Calculated properties

[DFT (PBEsol)] Gd-doped wurtzite Al0.75Sc0.25N with Gd on 2.08% of cation sites, zero pressure, one Al35Sc12GdN48 SQS: open-circuit longitudinal sound velocity along the c axis = 8.77 km/s
[DFT (PBEsol)] wurtzite-structure BeO, fully relaxed cell (remark: not checked against measurements): open-circuit longitudinal sound velocity along the c axis = 12.55 km/s
[hybrid DFT (HSE06)] wurtzite AlN with B on 16.7% of the cation sites, with the dopants confined to every second basal plane, stress-free, Al40B8N48 cell: open-circuit longitudinal sound velocity along the c axis = 11.56 km/s
[DFT (LDA)] wz-GaN:Mg,Ti with 8.33% Mg and 8.33% Ti as percentages of all cation sites, (0001)-oriented film at 0% biaxial strain, single Ga40Mg4Ti4N48 special quasirandom structure (remark: not checked against measurements): open-circuit longitudinal sound velocity along the c axis = 7.82 km/s
[r²SCAN+rVV10] Mg-doped wurtzite ZnO with Mg on 16.7% of cation sites, zero pressure, one Zn40Mg8O48 SQS (remark: not checked against measurements): open-circuit longitudinal sound velocity along the c axis = 6.67 km/s
[DFT (r2SCAN)] wz-GaN:Zn,Hf with 8.33% Zn and 8.33% Hf as percentages of all cation sites, zero pressure, one Ga40Zn4Hf4N48 SQS (remark: not checked against measurements): open-circuit longitudinal sound velocity along the c axis = 7.25 km/s
[DFT (PBEsol)] Y-doped wurtzite Al0.75Sc0.25N with Y on 8.33% of cation sites, (0001)-oriented film at -3% biaxial strain, single Al32Sc12Y4N48 special quasirandom structure (remark: not checked against measurements): open-circuit longitudinal sound velocity along the c axis = 8.82 km/s
[DFT (PBEsol)] wz-ZnO:Na,Sc with 4.17% Na and 4.17% Sc as percentages of all cation sites, zero pressure, one Zn44Na2Sc2O48 SQS (remark: not checked against measurements): open-circuit longitudinal sound velocity along the c axis = 6.19 km/s
[DFT (PBEsol)] La-doped wurtzite Al0.75Sc0.25N with La on 16.7% of cation sites, (0001)-oriented film at -1% biaxial strain, single Al28Sc12La8N48 special quasirandom structure (remark: not checked against measurements): open-circuit longitudinal sound velocity along the c axis = 7.48 km/s
[DFT (r2SCAN)] Sc-doped wurtzite AlN with Sc on 8.33% of cation sites, (0001)-oriented film at +2% biaxial strain, single Al44Sc4N48 special quasirandom structure (remark: not checked against measurements): open-circuit longitudinal sound velocity along the c axis = 10.06 km/s
[DFT (PBEsol)] wz-AlN:Ca,V with 16.7% Ca and 8.33% V as percentages of all cation sites, zero pressure, one Al36Ca8V4N48 SQS: open-circuit longitudinal sound velocity along the c axis = 8.94 km/s
[DFT (LDA)] wurtzite Al0.75Sc0.25N alloyed with Si at 4.17% of the metal sites and C at 4.17% of the non-metal sites, zero pressure, one Al34Sc12Si2C2N46 SQS: open-circuit longitudinal sound velocity along the c axis = 9.08 km/s